PBEsol on rescaled r²SCAN geometries gives a free-standing 0.75 nm thick (110) film of CoSi2 (Fm-3m) (4 atomic layers, with 5 O atoms/nm² adsorbed in an ordered layer on the top face) (remark: not checked against measurements) an adsorption energy per O atom (against ½ O2, negative if bound, without zero-point energy) of -3.70 eV.

r²SCAN molecular dynamics gives the recoil ejection of NH from the surface of β-Si3N4(0001) with 6.0 F and 6.0 NH per nm² (one run with NH recoiling as a unit at an initial 12.06 eV along the outward normal, bound to the surface by 2 N–Si bonds, its N starting 1.32 Å below the uppermost atom, 1.50 nm² supercell at 0 K) a gain in potential energy (at 65.06 fs) of 9.88 eV, a gain in potential energy (at 84.9 fs) of 9.02 eV and a gain in potential energy (at 105.01 fs) of 8.37 eV.

PBEsol (partly with r²SCAN force constants) + T-matrix and Boltzmann transport predicts that H_i in α-aluminum oxide (R-3c) (+1 charge state, 1 × 10²⁰ defects per cm³, excluding scattering by free carriers, isotropic average) (remark: the same calculation in r2SCAN missed its lab check on dopants that give free carriers; the defect's scattering is probably a little low) has a lattice thermal conductivity at 300 K (free paths limited by boundaries to 20 nm) of 11.7 W/(m K), a lattice thermal conductivity at 300 K (free paths limited by boundaries to 100 nm) of 19.4 W/(m K) and a lattice thermal conductivity at 300 K (free paths limited by boundaries to 1000 nm) of 28.6 W/(m K).

DD-PBE0 gives V_O defect in amorphous InGaZnO4 with a low density of 5.53 g/cm³ (number of atoms: 168, sample index: 3, Fermi level: CBM, reference: ½O2) (remark: a learned potential made the glass; not checked against measurements; corrected for the glass's own relaxation) a lowest formation energy plus long-range migration barrier (charge +2) of 4.77 eV.

transition-state theory on optB88-vdW//r²SCAN+rVV10 predicts that the reaction AlEt3 → AlEt2* + Et* (AlEt3 = triethylaluminium) at a full inhibitor layer of butanethiol (bound by BuSH → C4H9S* + ½ H2; 5.9 per nm²), less one molecule per cell, on clean (110) facet of Mo (1.54 nm² periodic slab, gas held at 10 Pa) (remark: not checked against measurements; from a constrained structure, not a true saddle; the inhibitors move aside, over an unknown barrier; the top may be a constrained point on the way into the layer; with estimated vibrations) has a log10 of the net rate per site in s⁻¹, ignoring competing reactions (150 °C) of -38.1, a log10 of the net rate per site in s⁻¹, ignoring competing reactions (250 °C) of -31.2 and a log10 of the net rate per site in s⁻¹, ignoring competing reactions (350 °C) of -26.6.

detailed balance with unit sticking on rev-vdW-DF2 predicts that CH3C(CH2)NCCH2 adsorbed on Si-terminated NiSi2(111) (remark: this method missed its lab check on binding energies) has a log10 of the desorption rate constant in s⁻¹ (200 °C) of -5.4, a log10 of the desorption rate constant in s⁻¹ (300 °C) of -1.0 and a log10 of the desorption rate constant in s⁻¹ (400 °C) of 2.0.

RPBE//rev-vdW-DF2 gives the step in which adsorbed CCCHCHCHCHCHO and adsorbed O react to give adsorbed CCCHCHCHCHCO and adsorbed OH on Cu(111) (remark: not checked against measurements) a reaction energy (each species adsorbed separately) of -0.58 eV.

r²SCAN+rVV10 predicts that the reaction HF(g) → HF(surface, split or whole) on initially bare monoclinic HfO2(-111), after adsorbing 6.9 HF per nm² (1.31 nm² cell) (remark: not checked against measurements; a rebuilt layer, which a real surface needn't reach) has a mean reaction energy (from zero up to this coverage) of -1.90 eV and a mean reaction energy (from 5.3 per nm² up to this coverage) of -1.69 eV.

r²SCAN+rVV10 gives a Cl atom (in Cl4Mo; bonded to Mo, and to Co of the surface; one of 2 alike) of reacted MoCl5 (split into Cl4Mo (on Co) and Cl (on Co)) on bare Co(0001) (coverage 1.19 per nm²) (remark: other products may be lower) a bond length Cl-Mo of 2.41 Å, a bond length Cl-Co (to the surface) of 2.38 Å and a height above the adsorbate-free surface's top heavy atom of 2.5 Å.

rev-vdW-DF2 gives an adlayer of SiF on Si-terminated MnP-type RhSi(011) (axes b < a < c) (1.58 nm² cell) (remark: not checked against measurements) a mean formation energy per adsorbate (0.6 per nm², against HF(g), SiH4(g) and H2(g)) of -1.85 eV, a mean formation energy per adsorbate (2.5 per nm², against HF(g), SiH4(g) and H2(g)) of -2.11 eV, a mean formation energy per adsorbate (5.1 per nm², against HF(g), SiH4(g) and H2(g)) of -2.02 eV, a mean formation energy per adsorbate (7.6 per nm², against HF(g), SiH4(g) and H2(g)) of -1.82 eV and a mean formation energy per adsorbate (10.1 per nm², against HF(g), SiH4(g) and H2(g)) of -1.61 eV.

HSE06 on r²SCAN geometries predicts that an In atom (bonded to 5 O and 1 H; to 5 O without the defect; 1.92 Å from the defect) at interstitial H (charge -1; as H on metal; nearest metals In at 1.9 Å, In at 1.9 Å, Zn at 3.0 Å, Ga at 3.3 Å and In at 3.4 Å) in amorphous In-Ga-Zn-O (In:Ga:Zn = 2:2:1) (remark: such values missed their lab check, which had only other elements; a learned potential made the glass; usually not the lowest form at this charge; the sign means little, as η is near 1) has a quadrupole coupling C_Q of ¹¹⁵In of -185 MHz.

RPBE//rev-vdW-DF2 gives C2H5* → CH3CH* + H* on the Ni/Si-terminated NiSi(010) surface (lattice parameters b < a < c) (remark: not checked against measurements) a reaction energy (each species adsorbed separately) of 0.07 eV.

r²SCAN+rVV10 predicts that the reaction Zn* + F* + SiCl4(g) → ZnCl* + SiFCl3(g) at a top Zn atom (originally bonded to 4 F and 1 O) on fluorinated (10-10)-oriented wurtzite ZnO, fluorine areal density 11.9×10¹⁴ cm⁻² (surface unit cell of 1.34 nm²) (remark: not checked against measurements; the surface is metastable, as it has a lower form) has a reaction energy of the ligand's uptake of -1.12 eV.

rev-vdW-DF2 predicts that bulk solid Al(NH3)Cl3 (molecular solid, Pbca (No. 61), 8 formula units per unit cell) (remark: this method missed its lab check on differences between like compounds) has a change in zero-point energy on sublimation of -2.5 kJ/mol.

HSE06 predicts that an N vacancy near the interface of Si3N4 on Si(001) (0.2 Å into the amorphous Si3N4 from interface 2, at a site bonded to 3 Si) (remark: one site in one model; a metastable level; this method missed its lab check) has a transition level above valence band of Si (+3/+2) of 0.07 eV, a transition level below conduction band of Si (+3/+2) of 1.05 eV, a transition level above valence band of amorphous Si3N4 (+3/+2) of 1.51 eV and a transition level below conduction band of amorphous Si3N4 (+3/+2) of 2.93 eV.

HSE06 on r²SCAN+rVV10 geometries gives a 180° wall with an (100) wall plane in the polar o-phase (Pca2_1) of Hf0.5Zr0.5O2 (with the tetragonal pattern kept and the polar layers shifted by half a cell, cations ordered in planes that alternate along a) (remark: not checked against measurements; no true barrier, as the top lies below an end in this method) a barrier for the whole wall to move one step (with oxygen staying in its cation tetrahedron) of -4.0 mJ/m².

PBEsol + Boltzmann transport with a constant mean free path gives HfAu (P4/nmm) (relaxed using the r2SCAN functional) (remark: the same calculation in r2SCAN missed its lab check; a component's sign depends on the scattering that is assumed) an ordinary weak-field Hall coefficient at 295 K (negative if electron-like) (field along a) of 1.17 ×10⁻¹⁰ m³/C, an ordinary weak-field Hall coefficient at 295 K (negative if electron-like) (field along c) of 0.627 ×10⁻¹⁰ m³/C and an ordinary weak-field Hall coefficient at 295 K (negative if electron-like) (averaged over directions) of 0.987 ×10⁻¹⁰ m³/C.

LDA gives monoclinic (P21/c) HfO2 with Ca on 3.12% of the cation sites and compensating vacancies on 1.56% of the O sites (clamped to the polar phase's (001) plane at +3% biaxial strain, in its own lowest orientation, one quasi-random Hf31CaO63 cell) (remark: not checked against measurements) an energy relative to the polar Pca21 film of -112.6 meV per formula unit.

CCSD(T)//ωB97X-D3(BJ) gives the reaction SnOCl(g) → SnCl(g) + O(g) (remark: not checked against measurements) a bond dissociation energy at 0 K of 3.34 eV.

LAK on r²SCAN geometries gives an In atom (bonded to 5 O; to 6 O without the defect; 2.66 Å from the defect) at an O vacancy (charge 0; the missing O was bonded to 1 In and 2 Ga; nearest metals Ga at 1.6 Å, Ga at 1.6 Å, In at 2.7 Å, Ga at 3.2 Å and Zn at 3.3 Å) in amorphous In-Ga-Zn-O (In:Ga:Zn = 2:1:2) (remark: such values missed their lab check, which had only other elements; a learned potential made the glass) a quadrupole coupling C_Q of ¹¹⁵In of 280 MHz.

r²SCAN+rVV10 gives wurtzite Al0.67Sc0.33N containing 50 at.% gallium relative to total cations (unstressed single-domain crystal, disorder represented by a single Ga24Sc16Al8N48 quasirandom cell) (remark: not checked against measurements) a piezoelectric constant e33 of 1.89 C/m², a piezoelectric constant e31 of -0.60 C/m², a piezoelectric constant e15 of -0.26 C/m² and a piezoelectric constant e31,f of a clamped film of -1.64 C/m².

r²SCAN+rVV10 gives the reaction Ge2H6(g) → GeH3* + GeH3* (dissociative adsorption) at two bonded surface atoms (bare Ge and bare Ge) on Ge(110) with H termination away from the reaction site (surface cell area 1.36 nm²) (remark: this method missed its lab check on barriers; other bonds change too; the product isn't quite the equation's) a reverse barrier of 0.84 eV.

harmonic transition-state theory on r²SCAN+rVV10//rev-vdW-DF2 predicts that the surface reaction Al(acac)Cl2(ads) → AlCl2(ads) + acac(ads) on CoAl(110) with Al/Co termination (acac: acetylacetonate) (remark: the same calculation in rev-vdW-DF2 missed its lab check on barriers; the slab's lower magnetic state isn't used) has a log10 of the forward rate constant in s⁻¹ (200 °C) of 3.0, a log10 of the forward rate constant in s⁻¹ (300 °C) of 4.8, a log10 of the forward rate constant in s⁻¹ (400 °C) of 6.0, a log10 of the backward rate constant in s⁻¹ (300 °C, per site at unit coverages) of 9.6 and a log10 of the reaction probability per collision from the gas (300 °C) of 0.0.

ωB97X-D3(BJ) predicts that gaseous Fe(C4H6)(CO)⁺ (quartet, cation of: (butadiene)(carbonyl)iron) has a Hirshfeld charge on the Fe atom of 0.37 e, a Hirshfeld charge on the butadiene ligand of 0.44 e, a Hirshfeld charge on the carbonyl ligand of 0.19 e, a Hirshfeld spin population on the Fe atom of 2.95, a Hirshfeld spin population on the butadiene ligand of 0.04 and a Hirshfeld spin population on the carbonyl ligand of 0.01.

PBEsol ΔSCF on r²SCAN+rVV10 geometries predicts that a surface N atom (bonded to 5 Ti; level with the surface's top heavy atom; one of 13 alike) of bare, unpassivated (100) TiN (remark: its lab check passed, but had no case like this) has a core-level N 1s binding energy (from the Fermi level, calibrated to one measured line) of 397.05 eV and a core-level N 1s binding-energy shift (relative to the substrate's own line) of -0.39 eV.

LAK ΔSCF on r²SCAN geometries predicts that an In atom (with a share of the trapped electrons; neighbours O at 2.16, 2.19, 2.24, 2.28 and 2.36 Å; nearest metal In at 3.07 Å; 1.8 Å from the defect) at an O vacancy (charge 0; the missing O was bonded to 4 In; nearest metals In at 1.6 Å, In at 1.8 Å, In at 2.4 Å, In at 2.5 Å and In at 3.7 Å) in a-In2O3 (remark: not checked against measurements; a learned potential made the glass) has a core-level In 3d binding-energy shift (relative to its element's mean in the defect-free film) of -0.30 eV.

r²SCAN + transition-state theory with a kT/h prefactor predicts that a regular Al-O bond near the interface of Al2O3 on Al0.25Ga0.75N(0001) (1.6 Å into the amorphous Al2O3 from interface 1, the Ga face, (0001), of Al0.25Ga0.75N against Al2O3, total charge 0, reaction: Al-O + H2 → Al-H + H-O) (remark: one path at one site in one model; not checked against measurements) has a log10 of the zero-point-corrected forward rate per second (at 125 °C) of 8.4 and a log10 of the zero-point-corrected forward rate per second (at 400 °C) of 10.5.

rev-vdW-DF2 predicts that the hydrogen atom adsorbed on the (0001) surface of ruthenium (9 H adatoms per cell (15.7 nm⁻²), the most weakly bound one in its preferred site while the rest remain adsorbed) has a vibrational frequency of H in the fixed host (lowest of three modes) of 837 cm⁻¹, a vibrational frequency of H in the fixed host (middle of three modes) of 840 cm⁻¹ and a vibrational frequency of H in the fixed host (highest of three modes) of 1140 cm⁻¹.

ωB97M-V//ωB97X-D3(BJ) predicts that gaseous TiCp2Me (name: bis(cyclopentadienyl)(methyl)titanium) has a change in the cation's energy on relaxing from the neutral's geometry of -0.09 eV and a change in the anion's energy on relaxing from the neutral's geometry of -0.14 eV.

PBE0-D3(BJ)//ωB97X-D3(BJ) gives the gas-phase abstraction pathway from PtCl2(CO)2 + SiCl3 to PtCl(CO)2 + SiCl4 (remark: the same calculation in ωB97M-V missed its lab check on transition metals' reaction enthalpies; strong spin-orbit coupling is left out) a reaction enthalpy at 298 K of -126.1 kJ/mol.

LAK on r²SCAN geometries predicts that an In atom (bonded to 5 O at 2.08 to 2.24 Å) (the higher in coupling of 2 such) in amorphous In-Ga-Zn-O (In:Ga:Zn = 5:1:3) (undefected host, quenched structure no. 2) (remark: such values missed their lab check, which had only other elements; a learned potential made the glass) has a quadrupole coupling C_Q of ¹¹⁵In of -184 MHz.

HISS gives a C vacancy near the SiO2/4H-SiC interface, with SiO2 on both polar faces (1.3 Å into the 4H-SiC from interface 1, the Si face, (0001), of 4H-SiC against SiO2, at a site bonded to 4 Si, Fermi level at the VBM of 4H-SiC, against graphite) (remark: one site in one model; includes a wider rearrangement of the stack; not checked against measurements) a formation energy (charge 0) of 4.93 eV.